According to PBEsol + Kubo-Greenwood, randomly placed interstitial N atoms in MoSi2 (I4/mmm) (3.2 per 100 lattice sites, atoms at rest, averaged over directions) (remark: not checked against measurements; over 15% unsure, as the sampled cells differ; the extrapolation to zero broadening is over 20% unsure; the cells have too few levels near the Fermi level for a sure extrapolation; the host has few or slow carriers, so it may be off severalfold) has a residual (zero-temperature) resistivity of 165 μΩ cm and a residual resistivity per unit defect concentration of 52 μΩ cm per % of sites.